r²SCAN+SOC gives the (100) surface of HfAu4Ga (space group Cmmm) (9.8 Å film) a work function Φ of 4.93 eV.

PET-OMat-S (machine-learned potential) predicts that the (100) face of La3Ni (space group Pnma) (3.5 Å film) has a surface formation energy of 0.94 J m⁻².

GGA-PBEsol gives a neutral Rh-on-Cu antisite (site 2 of 2) in BaRhCu2 (space group R3m) (32-atom cell, from the pure elements) a formation energy E_f of 0.02 eV.

GGA-PBEsol predicts that Y4Ni2Ru2Ga (space group Cm) has a ΔE_f of -0.44 eV/atom.